{"compound": "Ni2V4O9", "space_group": "Cc, monoclinic", "method": "r2SCAN+rVV10", "magnetic moment [μB per atom]": 0.1}
{"compound": "AuRhTe4", "space_group": "C2/m", "method": "r2SCAN+rVV10", "magnetic moment [μB per atom]": 0.0}
{"compound": "Rb4LuBi(IO3)10", "space_group": "C2, monoclinic", "method": "r2SCANh", "magnetic moment [μB per atom]": 0.0}
{"compound": "GeSiTe3", "space_group": "P-31m", "method": "HSE", "magnetic moment [μB per atom]": 0.0}
{"compound": "Sr4Ti3O10", "space_group": "I4/mmm", "method": "r2SCANh", "magnetic moment [μB per atom]": 0.0}
{"compound": "HfIrGe", "space_group": "Pnma, orthorhombic", "method": "r²SCAN", "magnetic moment [μB per atom]": 0.0}
{"compound": "CdAl4As4S", "space_group": "R3m", "method": "HSE", "magnetic moment [μB per atom]": 0.0}
{"compound": "Pb16PdZr12Ti3O48", "space_group": "P1, triclinic", "method": "r²SCAN", "magnetic moment [μB per atom]": 0.0}
{"compound": "Ta2W3Mo2", "space_group": "R-3m, rhombohedral", "method": "r²SCAN", "magnetic moment [μB per atom]": 0.0}
{"compound": "Sr6SnO8", "space_group": "Fm-3m, cubic", "method": "HSE", "magnetic moment [μB per atom]": 0.0}
{"compound": "Sm3Ru2Ga3", "space_group": "Cmcm, orthorhombic", "method": "r²SCAN", "remark": "4f moments left out", "magnetic moment [μB per atom]": 0.0}
{"compound": "CaNiIrSi2", "space_group": "I-4m2, tetragonal", "method": "r²SCAN", "magnetic moment [μB per atom]": 0.0}
{"compound": "CaSc2Se4", "space_group": "P2/m", "method": "HSEsol", "magnetic moment [μB per atom]": 0.0}
{"compound": "Tm5InGa2", "space_group": "I4/mcm, tetragonal", "method": "r²SCAN", "remark": "4f moments left out", "magnetic moment [μB per atom]": 0.0}
{"compound": "Tm3UPt12", "space_group": "P4/mmm, tetragonal", "method": "r²SCAN", "remark": "4f moments left out; the magnetic order is undecided", "magnetic moment [μB per atom]": 0.1}
{"compound": "Ti2VIn", "space_group": "Cmcm, orthorhombic", "method": "r²SCAN", "remark": "the magnetic order is undecided", "magnetic moment [μB per atom]": 0.0}